Simulation summary

Hf0.5Zr0.5O2 (polar orthorhombic, No. 29) doped with Ba and W on 6.25% and 6.25% of the cation sites respectively, 0 GPa, Hf14Zr14Ba2W2O64 quasirandom supercell, single configuration, single domain, 1-axis on the long axis, 3-axis on the polarization vector as defined from cubic fluorite; r2SCAN+rVV10 (remark: not checked against measurements); elastic tensor component C44: 75 GPa; elastic tensor component C55: 59 GPa; elastic tensor component C66: 90 GPa
Y,H-codoped polar orthorhombic HfO2 (Pca2₁) with Y on 6.25% of cation sites and H on 3.12% of anion sites, 0 GPa, Hf30Y2O62H2 quasirandom supercell, single configuration, single domain, 1-axis on the long axis, 3-axis on the polarization vector as defined from cubic fluorite; HSE (remark: not checked against measurements); elastic tensor component C44: 95 GPa; elastic tensor component C55: 85 GPa; elastic tensor component C66: 126 GPa
La-doped polar orthorhombic HfO2 (Pca2₁) with La on 6.25% of cation sites and charge-compensating vacancies on 1.56% of O sites, one Hf30La2O63 quasi-random supercell as a single-domain (001) film, equibiaxial strain of 0%, Voigt axes set with 1 on the long axis and 3 on the polarization vector counted from the fluorite structure; r²SCAN (remark: not checked against measurements); elastic tensor component C44: 90 GPa; elastic tensor component C55: 78 GPa; elastic tensor component C66: 115 GPa
Ga-doped polar orthorhombic Hf0.25Zr0.75O2 (Pca2₁) with Ga on 6.25% of cation sites and charge-compensating vacancies on 1.56% of O sites, 0 GPa, Zr23Hf7Ga2O63 quasirandom supercell, single configuration, single domain, 1-axis on the long axis, 3-axis on the polarization vector as defined from cubic fluorite; r2SCAN+rVV10 (remark: not checked against measurements); elastic tensor component C44: 73 GPa; elastic tensor component C55: 63 GPa; elastic tensor component C66: 102 GPa
Pca21-phase Hf0.5Zr0.5O2 with magnesium on 3.12% of its cation sites, 1.56% of its O sites vacant to compensate and a further 1.56% vacant without compensation, 0 GPa, Zr16Hf15MgO62 quasirandom supercell, single configuration, single domain, 1-axis on the long axis, 3-axis on the polarization vector as defined from cubic fluorite; HSE (remark: not checked against measurements); elastic tensor component C44: 80 GPa; elastic tensor component C55: 72 GPa; elastic tensor component C66: 115 GPa
Hf0.5Zr0.5O2 (polar orthorhombic, No. 29) doped with Al and P on 3.12% and 3.12% of the cation sites respectively, 0 GPa, Hf15Zr15AlPO64 quasirandom supercell, single configuration, single domain, 1-axis on the long axis, 3-axis on the polarization vector as defined from cubic fluorite; r2SCAN+rVV10 (remark: not checked against measurements); elastic tensor component C44: 77 GPa; elastic tensor component C55: 64 GPa; elastic tensor component C66: 100 GPa
Pca21-phase HfO2 with strontium on 3.12% of its cation sites, 1.56% of its O sites vacant to compensate and a further 1.56% vacant without compensation, 0 GPa, Hf31SrO62 quasirandom supercell, single configuration, single domain, 1-axis on the long axis, 3-axis on the polarization vector as defined from cubic fluorite; r²SCAN (remark: not checked against measurements); elastic tensor component C44: 91 GPa; elastic tensor component C55: 83 GPa; elastic tensor component C66: 120 GPa
polar orthorhombic (Pca21) HfO2 with K on 6.25% of the cation sites and compensating vacancies on 4.69% of the O sites, stress-free, one quasi-random Hf30K2O61 cell, single domain, axis 1 the long one and 3 along the polarization as counted from fluorite; r²SCAN (remark: not checked against measurements; the polar phase is strongly distorted); elastic tensor component C44: 74 GPa; elastic tensor component C55: 71 GPa; elastic tensor component C66: 84 GPa